{"formula": "rhombohedral antimony(III) telluride", "sg": "#166", "case": "Co in an interstitial position (Co_i)", "xc": "HSE06", "remark": "this charge state isn't settled", "closest cobalt–tellurium distance, charge state +1 [Å]": 2.83}